YRuSi3 (#107)
functional: DFT (r2SCAN)
energy width ΔE of the hyperbolic window: 0.00 eV
mean imaginary part of the interband dielectric function from 800 to 2500 nm: 28

Ag3Zn4 (#139)
functional: DFT (r2SCAN)
energy width ΔE of the hyperbolic window: 0.00 eV
mean imaginary part of the interband dielectric function from 800 to 2500 nm: 17

AuPb2 (I4/mcm)
functional: DFT (r2SCAN)
energy width ΔE of the hyperbolic window: 0.00 eV
mean imaginary part of the interband dielectric function from 800 to 2500 nm: 52

Ga5Al (#11)
functional: DFT (r2SCAN)
energy width ΔE of the hyperbolic window: 0.00 eV
mean imaginary part of the interband dielectric function from 800 to 2500 nm: 56